DFT results

Calculations on HgSbAs in P3m1 with GGA-PBEsol yield a θ_D^el of 160.1 K.
Calculations on monoclinic ZrWV2C4 in C2/m with r²SCAN yield a θ_D^el of 715.6 K.
Calculations on K5AgO2Te in P4/mmm with HSE yield a θ_D^el of 208.2 K.
With PET-OMat-S (machine-learned potential), we obtain for orthorhombic In4GaAsSb4 in Imm2 a θ_D^el of 199.6 K.
With HSE, we obtain for orthorhombic AgNa4Cl5 in Immm (in the KNa4Cl5 lattice) a θ_D^el of 206.0 K.
Calculations on triclinic Cu3P2O8 in P-1 with HSE (remark: not the ground state) yield a θ_D^el of 472.6 K.
With MACE-MPA-0 (machine-learned potential), we obtain for hexagonal Zr6GeBi2 in P-62m (P-62m-ordered, unlike-pair fraction 42%) a θ_D^el of 281.9 K.
With HSE, we obtain for monoclinic K2AlInSb2 in Cm a θ_D^el of 169.1 K.
With GGA-PBEsol, we obtain for HgSiSe in P3m1 a θ_D^el of 160.0 K.
With HSE, we obtain for tetragonal V3WC4 in P4/mmm (remark: doubtful) a θ_D^el of 842.8 K.
With GGA-PBEsol, we obtain for orthorhombic MgNi2 in Pnma a θ_D^el of 439.5 K.
Calculations on orthorhombic Ru2Cu7 in Immm with GGA-PBEsol yield a θ_D^el of 411.5 K.
With GGA-PBEsol, we obtain for NbCrPt6 in P-6m2 a θ_D^el of 307.4 K.
With PET-OMAD-S (machine-learned potential), we obtain for orthorhombic GaAl4SbAs4 in Imm2 a θ_D^el of 332.1 K.
With GGA-PBEsol, we obtain for cubic PrLi2In in Fm-3m a θ_D^el of 283.2 K.
Calculations on monoclinic Sr2CdGeN in P2_1/m (in the Sr2ZnGeN lattice) with r²SCAN yield a θ_D^el of 268.2 K.